First-principles data

At the SevenNet-0 (machine-learned potential) level, SrCaNb2O6 [#121] shows a lowest optical phonon at the zone centre (negative if imaginary) of -80.98 cm⁻¹.